## slab model of the monoclinic Hf0.5Zr0.5O2 (-101) surface (P21/c, free-standing, 5 cation layers), layered order with Hf and Zr each on every other plane, no surface passivation
r2SCAN+rVV10 results
remark: not checked against measurements; the k-mesh can miss a band edge
electron affinity (EA) from the bulk conduction band minimum, higher-vacuum-level face: 2.84 eV
electron affinity measured from the bulk E_C to the lower of the two surface vacuum levels: 2.79 eV